We ran r²SCAN+rVV10//rev-vdW-DF2 on N₂H₄* → 2 NH₂* on NH-precovered Rh(111) (7.9 NH/nm²) (cell cross-section 1.01 nm^2) (remark: not checked against measurements; the layer rearranges into a higher form than its reference, and a lower one may exist; the slab's lower magnetic state isn't used) and found that its reaction energy E_rxn, non-interacting separate adsorbates is -0.46 eV.
When the complex formed by tungsten on the hafnium site and a vacant oxygen site in m-HfO₂ (global-minimum configuration found for each charge state) is calculated with HSE06 (remark: the supercell may bias an open shell's anisotropy; not checked against measurements), the lowest eigenvalue of the elastic dipole tensor in charge state 0 (positive for lattice expansion) is -7.2 eV, the intermediate eigenvalue of the elastic dipole tensor in charge state 0 (positive for lattice expansion) is -5.1 eV and the elastic dipole tensor, max. principal value (q = 0, > 0 for expansion) is -4.6 eV.
When the gas-phase reaction AlMe2(OiPr) → AlMe2(OH) + propene is calculated with ωB97M-V//PBE0-D3(BJ) (remark: not checked against measurements), the molar enthalpy of reaction, Δ_rH_m, at 298 K is 57.5 kJ mol⁻¹, the ΔG (298 K, 1 bar) is 5 kJ mol⁻¹, the ΔG (500 K, 1 bar) is -33 kJ mol⁻¹ and the ΔG (700 K, 1 bar) is -72 kJ mol⁻¹.
We ran r²SCAN-D4/SMD//B3LYP-D4 on Si–N bond cleavage in Si(NH₂)₂F-NHSiH₃ (silicon nitride cluster model) via acid hydrolysis with aqueous H₃O⁺ (3 additional explicit water molecules, 1 M etchant, associative mechanism) (remark: this method missed its lab check; the change with temperature is unreliable; probably overstates the barrier, as another protonated group would leave first; ωB97M-V's Si-N barriers are far below those from measured etch rates) and found that its lg(k/s⁻¹) per bond from Eyring theory at 80 °C and c(etchant) = 1 mol/L is 9.0 and its lg(k/s⁻¹) per bond from Eyring theory at 160 °C and c(etchant) = 1 mol/L is 8.7.